## Ni/Si-terminated NiSi(010) with one Ni atom 5.0 Å below the surface replaced by P, lattice constants ordered b < a < c
RPBE on rescaled rev-vdW-DF2 geometries results
remark: the same calculation in rev-vdW-DF2 missed its lab check on pure metals
substitution energy (P taken from gaseous PH3 minus 3/2 H2, Ni returned to ferromagnetic solid Ni): 2.99 eV

## Zn impurity at the coincidence interface of (111)-oriented Cu and (0001)-oriented Ru, area per solute 0.72 nm², surface cell ratio 13:12, relative rotation 16.1°, residual Ru strain -2.7% / -2.7%
GGA-PBEsol results
remark: the same calculation in r2SCAN missed its lab check; an idealized interface, with no sites tried inside the Ru; the conductor would break within itself first
Rice-Wang change in the work of separation per solute atom (negative if embrittling) (solute on the Ru fracture surface): 0.25 eV

## model SiOCH: methylated a-SiO₂, 2.8 Si-CH₃ nm⁻², 1.4 OH nm⁻², reaction O-H* + Ru(tmm)(CO)3 → O-Ru(CO)3(tmm·H)* (Ru(tmm)(CO)3 = tricarbonyl(trimethylenemethane)ruthenium) at a full inhibitor layer of butyl(dimethylamino)dimethylsilane (bound by SiMe2(nBu)(NMe2) + H* → SiC6H15* + C2H7N; 0.7 per nm²), slab cell with a surface area of 1.45 nm²
rev-vdW-DF2//r²SCAN+rVV10 results
remark: not checked against measurements; a higher saddle may lie on the way; an unconfirmed saddle; one patch of a glass that a learned potential made; the slab may have a lower form
transition-state energy (relative to the separated reactants): 1.02 eV
activation barrier (from the adsorbed state): 1.55 eV
shift of the transition-state energy by the inhibitor (inhibited less uninhibited surface, each at its best site): 0.55 eV

## tetragonal (P42/nmc) ZrO₂ co-doped with 3.12 at.% Sc and 3.12 at.% V (cation basis), fully relaxed, single Zr₃₀ScVO₆₄ SQS
HSE results
remark: not checked against measurements
mean optical permittivity: 4.75

## amorphous InGaZnO₄ with a low mass density of 5.53 g cm⁻³, O atom (bonded to 1 In, 1 Ga and 2 Zn at 1.88 to 2.26 Å), non-defective cell, melt-quench realization 4
LAK on r²SCAN geometries results
remark: such values missed their lab check; a learned potential made the glass
quadrupole coupling C_Q of ¹⁷O: 3.02 MHz

## V_N near the SiO₂/Si₃N₄ interface, z = 6.2 Å into a-Si₃N₄ (z = 0 at interface 2), bonding neighbors: 3 Si
HISS results
remark: one site in one model; a metastable level in HSE06; a nearby site is lower; a lower state of another sort isn't counted; the same calculation in HSE06 missed its lab check
transition level above valence band of amorphous Si3N4 (+2/+1): 1.08 eV

## N occupying the oxygen site in a-In₂O₃, O site originally coordinated by four In atoms at 2.12, 2.12, 2.18 and 2.25 Å
HSE results
remark: a learned potential made the glass; not checked against measurements, and a related check on crystals missed; a single hole may be bound too weakly; one site in one model
transition level below conduction band (+1/0): 0.25 eV
transition level below conduction band (0/-1): 1.03 eV
transition level above valence band (+1/0): 1.79 eV
transition level above valence band (0/-1): 1.01 eV

## hydroxylated monoclinic HfO₂(-111) surface (2.3 terminal OH/nm², 2.3 bridging OH/nm²), O atom (bonded to H and C; donating an H bond to O) of intact adsorbed HCOOH, surface coverage 0.76 nm⁻²
r²SCAN on r²SCAN+rVV10 geometries results
remark: at best metastable, as a reacted form is lower
Bader charge of O (ground state): -1.25 e
Bader charge of O (with the core hole, counting its charge): -0.73 e
adsorbate's gain of Bader electrons with the core hole (which overstates the charge transfer): 0.21

## amorphous Al₂O₃ with 7.2×10¹⁴ OH/cm², reaction O-H* + Mo(MeCp)(CO)2(NO) → O-Mo(CO)2(NO)* + MeCpH (Mo(MeCp)(CO)2(NO) = dicarbonyl(methylcyclopentadienyl)(nitrosyl)molybdenum) at a full inhibitor layer of (dimethylamino)trimethylsilane (bound by SiMe3(NMe2) + H* → SiC3H9* + C2H7N; 2.7 per nm²), surface cell area 1.11 nm², p = 10 Pa
transition-state theory on HSE06-D3(BJ)//r²SCAN+rVV10 results
remark: not checked against measurements; from a constrained structure, not a true saddle; one patch of a glass that a learned potential made; the slab has a lower form; with estimated vibrations
log10 of the net rate per site in s⁻¹, ignoring competing reactions (150 °C): -25.3
log10 of the net rate per site in s⁻¹, ignoring competing reactions (250 °C): -20.9
log10 of the net rate per site in s⁻¹, ignoring competing reactions (350 °C): -17.9

## Al7BN8 (Cm), Sn on Al's site, an ordered alloy, on the 4b site with 4 N neighbours at a mean 1.90 Å
DD-RSH-CAM results
remark: a charge may not be stable; this method missed its lab check on levels
zero phonon line (hole capture at charge 0): 4.40 eV
relaxation energy (hole capture at charge 0): 1.29 eV
mean phonon energy (hole capture at charge 0): 77 meV
lower bound on the Huang Rhys factor (hole capture at charge 0): 16.8
classical barrier to nonradiative capture (hole capture at charge 0): 1.87 eV
emission peak if radiative (hole capture at charge 0): 3.11 eV

## Cr adatom on suspended graphene with a double vacancy in which 4 of the edge carbons are substituted by O
r²SCAN+rVV10 results
remark: this method missed its lab check; may not be converged
energy relative to the free atom (at the transition state for passing through): -0.45 eV
energy relative to bulk Cr (at the transition state for passing through): 3.29 eV
energy relative to an adatom on the pristine sheet (at the transition state for passing through): -0.04 eV

## HZO (Pc), N interstitial (Nᵢ), ordered alloy, ground-state structure in each charge state
HSE results
remark: the same atoms are lower as another defect; not checked against measurements
transition level above valence band (-1/-3): 3.51 eV
pressure coefficient of the transition level's height above the valence band (-1/-3): 23 meV/GPa
pressure coefficient of the transition level's depth below the conduction band (-1/-3): -12 meV/GPa